1. Sn5Ge2Si5 (Pm): r2SCAN meta-GGA mean density of states in a window of roughly ±0.4 eV centred on E_F 0.088 states/eV per atom
2. BaAgAsTe3 (P21/m), (110) surface, 7.8 Å film: r2SCAN meta-GGA VBM depth below vacuum 4.31 eV
3. D019 Co3W: DFT (PBEsol) mean density of states in a window of roughly ±0.4 eV centred on E_F 0.830 states/eV per atom, spin polarization around the Fermi energy -5.08 %, maximum site-projected spin moment 0.308 μ_B
4. W3P2N (P-62c): r2SCAN meta-GGA formation energy from the elements -0.08 eV atom⁻¹
5. Mg3ZnIn (C2/m), neutral Mg vacancy (next to 3 In, 7 Mg and 3 Zn), 30-atom cell, from the pure elements: r2SCAN meta-GGA defect formation energy 0.70 eV
6. CoHf2Sn(010) slab (No. 11), thickness t = 7.2 Å: DFT (PBEsol) work function 4.02 eV
7. ordered Hf0.875Ti0.125C (No. 123), neutral Hf vacancy (site 4 of 4), supercell of 32 atoms: r2SCAN+D3(BJ)-ATM mean density of states in a window of roughly ±0.4 eV centred on E_F 0.226 states/eV per atom
8. BaAlGaSe4 (Ama2): AM05 (remark: doubtful: it includes the strain energy of another functional's geometry) formation energy from the elements -1.26 eV atom⁻¹
9. Br6InRh (No. 5), 2D slab, 1 ML: TASK electron effective mass m* 4.77 mₑ
10. FeMn2 (No. 12): SevenNet-0 (machine-learned potential) average volume per atom 10.7 Å³ per atom
11. CrIrTi2 (No. 225): SOGGA11 mean density of states in a window of roughly ±0.4 eV centred on E_F 0.971 states/eV per atom, maximum site-projected spin moment 0.000 μ_B
12. Ni4Sc2Si4Zr (No. 71), Ga atom occupying a Si lattice site (6-fold site), 1-in-16 replacement: PET-MAD-S 1.6 (machine-learned potential) substitutional energy 0.74 eV
13. Fe9Pt2Ni (P4/mmm), neutral Fe-on-Pt antisite, 48-atom cell: DFT (PBEsol) mean density of states in a window of roughly ±0.4 eV centred on E_F 1.206 states/eV per atom, spin polarization around the Fermi energy -29.79 %, total spin moment m_s of the cell 100.8 μ_B, maximum site-projected spin moment 2.670 μ_B
14. WPd4Au (Pmmm): SevenNet-0 (machine-learned potential) Voigt–Reuss–Hill shear modulus 49.20 GPa, isotropic Young's modulus in the Voigt–Reuss–Hill (VRH) scheme 135.5 GPa, polycrystalline Poisson's ratio ν (Hill average) 0.377, longitudinal wave velocity of the polycrystalline aggregate 4.200 km/s, transverse acoustic velocity v_T in polycrystalline form 1.866 km/s, Debye temperature from elastic constants 249.9 K
15. Ge6Nb2Ti(001) slab (No. 21), thickness t = 6.8 Å: DFT (PBEsol) mean density of states in a window of roughly ±0.2 eV centred on E_F 1.036 states/eV per atom
16. ordered inverse spinel magnesium orthotitanate: DFT (PBEsol) formation energy from the elements -3.00 eV atom⁻¹; vs measured: Mg2TiO4 (Fd-3m): formation enthalpy -2164 kJ/mol (298 K)